Calculated properties

Within PBEsol on HSE06 geometries, As on Si's site next to a vacancy of Si in alpha-quartz SiO2 (space group P3221) (charge 0, spin 1/2, about C1 symmetry, nucleus: O with 2 Si at 1.67 Å, part of the defect, 2.88 Å from the atom with the most spin) is found to have an isotropic ¹⁷O hyperfine coupling a of 0.59 MHz, an axial ¹⁷O hyperfine coupling b (A∥ = a + 2b) of -0.33 MHz, a quadrupole coupling eQVzz/h of ¹⁷O of -7.57 MHz and a net spin on the atom (in its Voronoi cell) of -0.001 electrons.

Mo in an interstitial position (Mo_i) in monoclinic HfO2 (charge +2, spin 1, about Ci symmetry, nucleus: O with 1 Mo at 2.08 Å and 3 Hf at 2.10 to 2.22 Å, 2.08 Å from the atom with the most spin, mean of 2 alike) was studied in HSE06 (remark: the ground state is unsure), where its isotropic ¹⁷O hyperfine coupling a equals -1.01 MHz, its axial ¹⁷O hyperfine coupling b (A∥ = a + 2b) equals -3.49 MHz, its quadrupole coupling eQVzz/h of ¹⁷O equals -1.75 MHz, its field-gradient asymmetry η equals 0.53, its net spin on the atom (in its Voronoi cell) equals 0.062 electrons and its net p spin on the atom (in its PAW sphere) equals 0.025 electrons.

Within HSE06, an oxygen divacancy (V_O–V_O) in zircon-type HfSiO4 (charge +1, spin 1/2, about C2v symmetry, nucleus: O with 1 Si at 1.63 Å and 2 Hf at 2.14 to 2.22 Å, 3.51 Å from the atom with the most spin, mean of 4 alike) is found to have an isotropic ¹⁷O hyperfine coupling a of -4.10 MHz, an axial ¹⁷O hyperfine coupling b (A∥ = a + 2b) of -1.62 MHz, a quadrupole coupling eQVzz/h of ¹⁷O of -2.53 MHz, a field-gradient asymmetry η of 0.84, a net spin on the atom (in its Voronoi cell) of 0.020 electrons and a net s spin on the atom (in its PAW sphere) of 0.001 electrons.

A silicon–nitrogen divacancy (V_Si–V_N) in sinoite (Si2N2O) (charge 0, spin 1/2, about C1 symmetry, nucleus: O with 2 Si at 1.62 to 1.63 Å, 2.67 Å from the atom with the most spin) was studied in DD-PBE0 on HSE06 geometries, where its isotropic ¹⁷O hyperfine coupling a equals -6.52 MHz, its axial ¹⁷O hyperfine coupling b (A∥ = a + 2b) equals -6.01 MHz, its quadrupole coupling eQVzz/h of ¹⁷O equals -5.23 MHz and its net spin on the atom (in its Voronoi cell) equals 0.031 electrons.

Within DD-PBE0 on HSE06 geometries, Al-site Mg (Mg_Al) in corundum (Al2O3) (charge +1, spin 1, about C1 symmetry, nucleus: O with 3 Al at 1.87 to 2.05 Å and 1 Mg at 2.36 Å, with the most spin) is found to have an isotropic ¹⁷O hyperfine coupling a of -28.3 MHz, an axial ¹⁷O hyperfine coupling b (A∥ = a + 2b) of -60.5 MHz, a quadrupole coupling eQVzz/h of ¹⁷O of -13.5 MHz and a net spin on the atom (in its Voronoi cell) of 0.782 electrons.

Within PBEsol on HSE06 geometries, a H–H defect pair (H_i–H_i) in rutile TiO2 (space group No. 136) (charge +1, spin 1/2, about C1 symmetry, nucleus: O with 3 Ti at 1.85 to 2.04 Å, 2.04 Å from the atom with the most spin) (remark: this charge is never the stable one) is found to have an isotropic ¹⁷O hyperfine coupling a of 3.82 MHz, an axial ¹⁷O hyperfine coupling b (A∥ = a + 2b) of -1.92 MHz and a net spin on the atom (in its Voronoi cell) of 0.011 electrons.

Within DD-PBE0 on HSE06 geometries, O-site As (As_O) in monoclinic Ga2O3 (charge +2, spin 1/2, on the O site with 3 Ga at a mean 1.91 Å, about C1 symmetry, nucleus: O with 1 As at 1.83 Å and 2 Ga at 1.93 to 2.13 Å, 1.83 Å from the atom with the most spin) (remark: this charge is never the stable one) is found to have an isotropic ¹⁷O hyperfine coupling a of -6.13 MHz, an axial ¹⁷O hyperfine coupling b (A∥ = a + 2b) of -9.85 MHz, a quadrupole coupling eQVzz/h of ¹⁷O of -6.46 MHz and a net spin on the atom (in its Voronoi cell) of 0.049 electrons.

Within DD-PBE0 on HSE06 geometries, vanadium (V, which isn't a vacancy) on Zn's site in wurtzite ZnO (space group P63mc) (charge +2, spin 1/2, about Cs symmetry, nucleus: O with 1 V at 1.80 Å and 3 Zn at 2.10 to 2.17 Å, 1.8 Å from the atom with the most spin) is found to have an isotropic ¹⁷O hyperfine coupling a of 3.38 MHz, an axial ¹⁷O hyperfine coupling b (A∥ = a + 2b) of -5.25 MHz, a quadrupole coupling eQVzz/h of ¹⁷O of 0.83 MHz and a net spin on the atom (in its Voronoi cell) of 0.003 electrons.

Within r2SCAN on HSE06 geometries, a Zn–Ga defect pair (Zn_Ga–Ga_Zn) in InGaZnO4 (space group No. 10) (Ga and Zn ordered in rows, charge +1, spin 1/2, about C1 symmetry, nucleus: O with 3 Zn at 1.96 to 2.01 Å and 1 Ga at 2.01 Å, 2.59 Å from the atom with the most spin) (remark: in a test radical the isotropic part was over 25% off the all-electron value) is found to have an isotropic ¹⁷O hyperfine coupling a of -18.4 MHz and an axial ¹⁷O hyperfine coupling b (A∥ = a + 2b) of -20.6 MHz.

Within DD-PBE0 on HSE06 geometries, an O vacancy (V_O) in rutile GeO2 (space group No. 136) (charge +1, spin 1/2, about C2v symmetry, nucleus: O with 3 Ge at 1.85 to 1.95 Å, 3.35 Å from the atom with the most spin, mean of 4 alike) (remark: this charge is never the stable one) is found to have an isotropic ¹⁷O hyperfine coupling a of -12.6 MHz, an axial ¹⁷O hyperfine coupling b (A∥ = a + 2b) of -2.31 MHz, a quadrupole coupling eQVzz/h of ¹⁷O of 7.49 MHz and a net spin on the atom (in its Voronoi cell) of 0.019 electrons.

An oxygen–magnesium divacancy (V_O–V_Mg) in MgO (space group No. 225) (charge +1, spin 1/2, about C4v symmetry, nucleus: O with 5 Mg at 2.02 to 2.06 Å, 3.07 Å from the atom with the most spin, mean of 4 alike) was studied in PBEsol on HSE06 geometries, where its isotropic ¹⁷O hyperfine coupling a equals -1.28 MHz, its axial ¹⁷O hyperfine coupling b (A∥ = a + 2b) equals -6.35 MHz, its quadrupole coupling eQVzz/h of ¹⁷O equals -0.97 MHz and its net spin on the atom (in its Voronoi cell) equals 0.041 electrons.

Within PBEsol on HSE06 geometries, Zr-site Al (Al_Zr) in monoclinic ZrO2 (charge +1, spin 1, about C1 symmetry, nucleus: O with 3 Zr at 2.03 to 2.21 Å, 2.73 Å from the atom with the most spin) (remark: a lower, rearranged state exists) is found to have an isotropic ¹⁷O hyperfine coupling a of -3.75 MHz, an axial ¹⁷O hyperfine coupling b (A∥ = a + 2b) of -6.66 MHz, a quadrupole coupling eQVzz/h of ¹⁷O of -1.52 MHz and a net spin on the atom (in its Voronoi cell) of 0.088 electrons.

Within DD-PBE0 on HSE06 geometries, Sn-site Fe (Fe_Sn) in cassiterite (SnO2) (charge -1, spin 5/2, about D2h symmetry, nucleus: O with 3 Sn at 2.05 to 2.07 Å, 4.67 Å from the atom with the most spin, mean of 2 alike) is found to have an isotropic ¹⁷O hyperfine coupling a of -1.32 MHz, an axial ¹⁷O hyperfine coupling b (A∥ = a + 2b) of -0.25 MHz, a quadrupole coupling eQVzz/h of ¹⁷O of 6.47 MHz and a net spin on the atom (in its Voronoi cell) of 0.006 electrons.

An O self-interstitial (O_i) in cubic In2O3 (charge -1, spin 1/2, about C1 symmetry, nucleus: O with 4 In at 2.15 to 2.43 Å and 1 O at 2.23 Å, part of the defect and with the most spin) was studied in DD-PBE0 on HSE06 geometries (remark: this charge is never the stable one), where its isotropic ¹⁷O hyperfine coupling a equals -38.8 MHz, its axial ¹⁷O hyperfine coupling b (A∥ = a + 2b) equals -103 MHz, its quadrupole coupling eQVzz/h of ¹⁷O equals -12.2 MHz and its net spin on the atom (in its Voronoi cell) equals 0.658 electrons.